First-principles data

| Crystal | Symmetry | System | Theory | Remark | Surface energy per unit area [J m-2] |
|---|---|---|---|---|---|
| rhombohedral BaMgAgGa(11-20) slab | #160 | d_slab = 9.4 Å | DFT (LDA) | doubtful: it includes the strain energy of another functional's geometry | 0.84 |